HSE06 hybrid DFT run on Ni₂FeTa (space group P4/mmm) finished: N(E) within ~0.2 eV of EF = 0.213 states/eV per atom, spin polarization near the Fermi level = -83.17 %, largest local magnetic moment (spin contribution) = 2.056 Bohr magnetons
r2SCAN-L run on AuCoRu₆ (space group Pm3̄) finished: N(E) within ~0.2 eV of EF = 1.333 states/eV per atom, spin polarization near the Fermi level = 9.08 %, largest local magnetic moment (spin contribution) = 1.583 Bohr magnetons
DFT (PBEsol) run on Li₃Ag₅ (space group P4/mmm), at 3 gigapascals finished: N(E) within ~0.2 eV of EF = 0.330 states/eV per atom
SCAN+rVV10 run on AgTeS₂ (space group Pmn2₁), (010)-plane biaxial strain: +1% (remark: doubtful: the average over energy may be far from the value at the Fermi level itself, and can even change the other way) finished: N(E) within ~0.2 eV of EF = 0.178 states/eV per atom
HSE06 hybrid DFT run on Zn₄Sb₂S (space group I4/mmm) finished: N(E) within ~0.2 eV of EF = 0.295 states/eV per atom
r2SCAN meta-GGA run on Mo2WCo3AlGe2 (space group Pm) finished: N(E) within ~0.2 eV of EF = 0.858 states/eV per atom
optB88-vdW run on In5AsSb4 (space group R3m), +1.5% biaxial strain in the (0001) plane finished: N(E) within ~0.2 eV of EF = 0.071 states/eV per atom, elastic strain energy = 3.894 meV per atom, mean in-plane stress σ∥ (positive = tensile) = 1.118 GPa
SCAN run on W₃Ge (space group Pm3̄n) finished: N(E) within ~0.2 eV of EF = 0.445 states/eV per atom
AM05+SOC run on Ni₃Ti (space group Fm3̄m) finished: N(E) within ~0.2 eV of EF = 0.855 states/eV per atom
r2SCAN meta-GGA run on AlNi₄Sc₂Si₃ (space group P4̄m2), +3.38% [110]/[001] shear strain finished: N(E) within ~0.2 eV of EF = 0.539 states/eV per atom, elastic strain energy = 3.569 meV per atom, shear stress = 2.397 GPa
r2SCAN meta-GGA run on NbRb₂Cl₆ (space group Fm3̄m), keeping the Rb₂NbBr₆ lattice finished: N(E) within ~0.2 eV of EF = 1.433 states/eV per atom, G_VRH = 3.02 GPa, Young's modulus (Voigt–Reuss–Hill average) = 7.13 GPa, c11 = 7.51 GPa, c12 = 1.80 GPa, c44 = 3.14 GPa
DFT (PBEsol) run on LaNbP2 (space group R-3m) finished: N(E) within ~0.2 eV of EF = 0.385 states/eV per atom, ⟨vF⟩ = 3.985 10⁵ m/s, G_VRH = 66.99 GPa, Young's modulus (Voigt–Reuss–Hill average) = 170.0 GPa, c11 = 200.3 GPa, c12 = 63.29 GPa
DFT (PBEsol) run on Mo₂Ru₂Si₃Ge (space group P4mm) finished: N(E) within ~0.2 eV of EF = 0.630 states/eV per atom
DFT-LDA run on Mg2HfGa (space group P4/mmm) finished: N(E) within ~0.2 eV of EF = 0.430 states/eV per atom, ⟨vF⟩ = 5.166 10⁵ m/s
SOGGA run on BaRuO3 (space group P63mc), +3% biaxial strain in the (10-10) plane finished: N(E) within ~0.2 eV of EF = 0.655 states/eV per atom
r2SCAN meta-GGA run on Sn₂Zn₄La₃ (space group C2/m) finished: N(E) within ~0.2 eV of EF = 0.489 states/eV per atom